Ga2Al3N3P2 (space group R3m), at 7.5 GPa by SevenNet-0 (machine-learned potential) (remark: doubtful: it relaxed to a cell whose proportions differ from the given one's by over 8%) => average volume per atom 13.2 A^3/atom
FeZn5 (space group R32) by hybrid DFT (HSE06) (remark: not the ground state) => average volume per atom 14.6 A^3/atom
GaAl2As3 (space group I-4m2), at 2 GPa by GFN1-xTB (tight binding) => average volume per atom 21.8 A^3/atom
Y3SnAs4 (space group Pm-3m) by DFT (r2SCAN) => average volume per atom 24.8 A^3/atom